Simulation summary

## wurtzite AlN (P63mc), Ti on Al's site, charge 0, spin 1/2, about Cs symmetry, nucleus: Al with 4 N at 1.87 to 1.90 Å, 3.13 Å from the atom with the most spin, mean of 2 alike
DD-PBE0 on HSE06 geometries results
remark: the isotropic part lacks core polarization
isotropic ²⁷Al hyperfine coupling a: 10.6 MHz
axial ²⁷Al hyperfine coupling b (A∥ = a + 2b): 0.99 MHz